{"compound": "pristine (110) facet of Ta", "system": "ordered monolayer of the phosphonic acid C12H27O3P (R-PO(OH)2 → RPO3H* + ½ H2, R = dodecyl)", "method": "r2SCAN+rVV10 on rev-vdW-DF2 geometries", "remark": "this kind of calculation missed its lab check", "grafting density σ with minimum energy per molecule (σ = 3.72, 4.35 or 5.21) [molecules/nm²]": 4.35}